Within PBE+D3(BJ), the rhombohedral ZnCdSe2(11-20) surface (R3m) (10.3 Å film) (remark: doubtful: it includes the strain energy of another functional's geometry) is found to have a surface energy per unit area of 0.47 J/m².
Within MACE-MPA-0 (machine-learned potential), the marcasite FeTe2(010) surface (Pnnm) (15.6 Å film) is found to have a surface energy per unit area of 0.54 J/m².
Within PET-OMAD-S+D3(BJ) (machine-learned potential), the rhombohedral Al2Ga3P5(11-20) surface (R3m) (3.9 Å film) is found to have a surface energy per unit area of 1.04 J/m².
Within PW91, the trigonal Ti2ZrN3(10-10) surface (P-3m1) (5.3 Å film) (remark: doubtful: it includes the strain energy of another functional's geometry) is found to have a surface energy per unit area of 2.82 J/m².
Within GGA-PBEsol, the (110) surface of zinc-blende InSb (F-43m) (7.0 Å film) (remark: doubtful: it includes the strain energy of another functional's geometry) is found to have a surface energy per unit area of 0.47 J/m².
The (010) surface of MoFe (Cmme) (8.3 Å film) was studied in GGA-PBEsol, where its surface energy per unit area equals 2.77 J/m².
Within GGA-PBE, the orthorhombic Pd2Ag3LiH4(010) surface (Amm2) (6.9 Å film) is found to have a surface energy per unit area of 0.51 J/m².
Within GGA-PBE, the (010) surface of SnSi5C2 (Cm) (8.9 Å film) is found to have a surface energy per unit area of 1.09 J/m².